Crystal; Functional; Remark; Film's out-of-plane static permittivity
P42/mnm MgF2(110) on Fm-3m Al(100); r2SCAN+rVV10; this method missed its lab check; 5.39
YOF(0001) [R-3m]/MoS2 monolayer; r2SCAN+rVV10; this method missed its lab check; 11.3
Al2O3(0001) [R-3c]/Fe(111) [Im-3m]; r2SCAN+rVV10; this method missed its lab check; 11.3
LaOCl(001) [P4/nmm]/Al(100) [Fm-3m]; r2SCAN+rVV10; this method missed its lab check; 10.5
GeO2(10-10) [P3_121]/Al(111) [Fm-3m]; r2SCAN+rVV10; this method missed its lab check; 6.47
LaOBr(001) [P4/nmm]/Ir(100) [Fm-3m]; r2SCAN+rVV10; this method missed its lab check; 11.1
BeO(10-10) [P6_3mc]/Pt(100) [Fm-3m]; r2SCAN+rVV10; this method missed its lab check; 6.70
YOF(0001) [R-3m]/TaC(100) [Fm-3m]; r2SCAN+rVV10; this method missed its lab check; 11.3
BaF2(111) [Fm-3m]/MoS2 monolayer; r2SCAN+rVV10; this method missed its lab check; 7.40
P4/nmm LaOCl(001) on P63/mmc Ru(10-10); r2SCAN+rVV10; this method missed its lab check; 10.5
BaF2(111) [Fm-3m]/CoSi2(111) [Fm-3m]; r2SCAN+rVV10; this method missed its lab check; 7.40
LaOF(001) [P4/nmm]/SrRuO3(010) [Pnma]; r2SCAN+rVV10; this method missed its lab check; 10.7
LaOF(001) [P4/nmm]/TaC(100) [Fm-3m]; r2SCAN+rVV10; this method missed its lab check; 10.7
HfO2(111) [Fm-3m] (distorted by relaxation)/Mo2N(001) [I4_1/amd]; r2SCAN+rVV10; "it rests on a soft mode; this method missed its lab check"; 38.9
BaF2(111) [Fm-3m]/Mo(111) [Im-3m]; r2SCAN+rVV10; this method missed its lab check; 7.39